Q: What does DFT-PBEsol give for tetragonal ordered In0.5Al0.5P (No. 115) (+1% uniaxial strain along [001])?
A: The ΔE vs. the undeformed cell is 0.427 meV per atom and the uniaxial tensile stress (negative in compression) is 0.678 GPa.

Task: estimate the DFT-PBE result for orthorhombic LiSi2C4 (No. 38).
Answer: average DOS within approximately ±0.2 eV of the Fermi level 0.184 states/eV per atom

Q: What does r²SCAN+rVV10 give for Ge3Bi2Te6 (R3m) (-0.5% biaxial strain in the (0001) plane)?
A: The average DOS within approximately ±0.4 eV of the Fermi level is 0.254 states/eV per atom, the ΔE vs. the undeformed cell is 0.400 meV per atom and the ⟨σ_∥⟩ (tension positive) is -0.354 GPa.

Task: estimate the DFT-PBEsol result for orthorhombic ordered Hf0.5Zr0.5SiO4 (No. 21).
Answer: computed energy band gap 3.7 eV

Q: What does SevenNet-l3i5 (machine-learned potential) give for tetragonal Sr5Ag4Al (No. 123)?
A: The elastic stiffness coefficient c44 is 13.10 GPa.

Task: estimate the MACE-MPA-0 (machine-learned potential) result for MnFe (P4/mmm) (+0.8% uniaxial strain along [001]) (remark: without LO-TO splitting).
Answer: highest Γ-point phonon frequency 134 1/cm

Q: What does DFT-PBEsol give for monoclinic TiPdSi2 (No. 11) (-1.2% biaxial strain in the (100) plane)?
A: The average DOS within approximately ±0.2 eV of the Fermi level is 0.330 states/eV per atom, the ΔE vs. the undeformed cell is 2.441 meV per atom and the ⟨σ_∥⟩ (tension positive) is -2.151 GPa.

Q: What does SevenNet-0 (machine-learned potential) give for SrPbTi2O6 (P4/mmm)?
A: The volume per atom is 12 Å³/atom.

Q: What does DFT-PBEsol give for a sheet of TaAsCl (+3.2% uniaxial strain along a shortest lattice vector, other dimensions held)?
A: The average DOS within approximately ±0.2 eV of the Fermi level is 0.605 states/eV per atom and the 2D uniaxial stress σ (positive in tension) is 1.222 N/m.

Task: estimate the DFT-r2SCAN result for cubic perovskite potassium nickel trifluoride.
Answer: largest atomic spin magnetic moment 1.727 μ_B
In the lab, it shows an ordered moment of 1.9 μB (perovskite, for Ni, neutron diffraction).

Q: What does PET-MAD-S 1.6 (machine-learned potential) give for LaOs4Bi12 (Im-3)?
A: The formation enthalpy is 0.1 eV/atom.

Task: estimate the CHGNet 0.3.0 (machine-learned potential) result for double perovskite barium magnesium tungstate (+0.8% biaxial strain in the (001) plane).
Answer: ΔE vs. the undeformed cell 0.729 meV per atom and ⟨σ_∥⟩ (tension positive) 1.055 GPa

Task: estimate the PBE+U result for monoclinic LiMnGeO4 (No. 11).
Answer: unit-cell parameter a 5.030 Å, b lattice parameter 6.352 Å, cell parameter along the c axis 5.081 Å and lattice angle β of the conventional cell 111.8 °

Task: estimate the DFT-PBE result for monoclinic ordered MgGa0.5Al1.5O4 (No. 12).
Answer: formation enthalpy -2.7 eV/atom

Q: What does optB88-vdW give for orthorhombic Au2Cu2In3Sn (No. 25) (+0.5% biaxial strain in the (001) plane)?
A: The average DOS within approximately ±0.2 eV of the Fermi level is 0.336 states/eV per atom.

Task: estimate the TPSS result for trigonal W2MoO9 (No. 164) (remark: doubtful: it includes the strain energy of another functional's geometry).
Answer: formation enthalpy -2.0 eV/atom